Computed values

## Cd3TeS2 (C2)
Stillinger-Weber (force field) results
remark: doubtful: the cell and its end members may not have kept one structure
alloy formation enthalpy from the P3121 parent compounds CdTe and CdS: 19.10 meV/atom

## Cd6TeS5 (P1)
optB88-vdW results
remark: doubtful: it includes the strain energy of another functional's geometry
alloy formation enthalpy from the P3121 parent compounds CdTe and CdS: 22.50 meV/atom